| formula | space group | case | functional | remark | result | experiment |
|---|---|---|---|---|---|---|
| Cd₃Zn₃Se₅Te | P3m1 | +0.8% equibiaxial strain in (0001) | r²SCAN | doubtful: two programs disagree under PBEsol | direction-averaged hole mass m_h (harmonic mean) 0.314 m0 | - |
| AlBN2 | Pmm2 | - | revTPSS | - | direction-averaged hole mass m_h (harmonic mean) 1.631 m0 | - |
| InYAl2N4 | P3m1 | - | LDA | - | direction-averaged hole mass m_h (harmonic mean) 0.488 m0 | - |
| SnSi2O6 | C222 | +1.2% biaxial strain in the (001) plane | mBJ | doubtful | direction-averaged hole mass m_h (harmonic mean) 2.598 m0 | - |
| Sr₂NbN₃ | C2/c | - | r²SCAN | - | direction-averaged hole mass m_h (harmonic mean) 1.967 m0 | - |
| InGaS₃ | P6₁ | +2% equibiaxial strain in (0001) | r²SCAN | doubtful: two programs disagree under PBEsol | direction-averaged hole mass m_h (harmonic mean) 1.869 m0 | - |
| ThRhAs | F4̄3m | - | TASK | - | direction-averaged hole mass m_h (harmonic mean) 0.211 m0 | - |
| alpha-cristobalite SiO₂ | P4₁2₁2 | [001], [100] shear strain component = +4.5% | PBEsol | doubtful: two programs disagree under PBEsol | direction-averaged hole mass m_h (harmonic mean) 1.839 m0 | - |
| Bi₂Si₃O₉ | P6₃/m | under uniaxial strain of +1.2% in the [11̄00] direction | r²SCAN | - | direction-averaged hole mass m_h (harmonic mean) 2.030 m0; E_strained − E_unstrained 0.624 meV atom⁻¹; uniaxial stress (+ tensile, − compressive) 1.450 GPa | - |
| CsCoS₂ | R3m | same cell size and shape as CsIrS₂ | r²SCAN | - | direction-averaged hole mass m_h (harmonic mean) 2.398 m0; isotropic shear modulus μ (Hill approximation) 34.47 GPa; Hill-averaged Young's modulus 82.76 GPa; elastic stiffness constant C11 95.55 GPa; elastic stiffness constant C12 20.56 GPa | - |
| LaYSn2Sb2O12 | P31m | +2.25% biaxial strain in the (0001) plane, other dimensions held | TM | doubtful | direction-averaged hole mass m_h (harmonic mean) 3.573 m0 | - |
| LiTaO₃ | Pnma | external pressure of 3 GPa | GLLB-SC | - | direction-averaged hole mass m_h (harmonic mean) 3.756 m0 | - |
| La₃AgO₆ | P2/m | - | PBEsol | - | direction-averaged hole mass m_h (harmonic mean) 2.192 m0; isotropic shear modulus μ (Hill approximation) 46.95 GPa; Hill-averaged Young's modulus 124.8 GPa; polycrystalline Poisson's ratio ν (Hill average) 0.329; longitudinal sound velocity v_l (polycrystalline) 5.190 km s⁻¹ | - |
| Rb₂I₃BrF₂ | Amm2 | Amm2 ordered phase, 0% dissimilar pairs | optB88-vdW | - | direction-averaged hole mass m_h (harmonic mean) 1.105 m0 | - |
| Cs₂PdS₂ | Immm | same cell size and shape as Cs₂PdSe₂ | HLE17 | doubtful | direction-averaged hole mass m_h (harmonic mean) 1.654 m0 | - |
| cubic CaSiO₃ perovskite | Pm3̄m | external pressure of 6 GPa | N12 | - | direction-averaged hole mass m_h (harmonic mean) 0.908 m0 | - |
| Cs4Rb4ZnHgBi4 | C2/m | at 0.5 GPa | HSE06 | doubtful | direction-averaged hole mass m_h (harmonic mean) 1.128 m0 | - |
| In₂Al₃As₃Sb₂ | Imm2 | +0.5% equibiaxial strain in (001) | r²SCAN | - | direction-averaged hole mass m_h (harmonic mean) 0.171 m0; E_strained − E_unstrained 0.374 meV atom⁻¹; avg. in-plane stress (+ = tension) 0.442 GPa | - |
| Ag₂MgSiO₄ | I4̄ | external pressure of 2 GPa | r²SCAN | doubtful | direction-averaged hole mass m_h (harmonic mean) 2.403 m0 | - |
| C₇H₅ClO₂ | P2₁ | - | r2SCAN+D3(BJ) | doubtful | direction-averaged hole mass m_h (harmonic mean) 2.733 m0 | - |
| ZnSe | R3m | - | r²SCAN | - | direction-averaged hole mass m_h (harmonic mean) 0.298 m0 | ZnSe (zincblende, F-43m): hole mass 0.6 m_e |
| SO₂Cl₂ | Fdd2 | external pressure of 4 GPa | r2SCAN+D3(BJ) | doubtful: it relaxed to a cell whose proportions differ from the given one's by over 8% | direction-averaged hole mass m_h (harmonic mean) 2.808 m0 | - |
| CuAl3As2Se2 | P-4m2 | - | LDA | - | direction-averaged hole mass m_h (harmonic mean) 0.335 m0 | - |
| C₄H₂₀Cl₆Ir₂O₆ | P1̄ | -0.8% equibiaxial strain in (001) | r2SCAN+D3(BJ) | doubtful | direction-averaged hole mass m_h (harmonic mean) 8.015 m0 | - |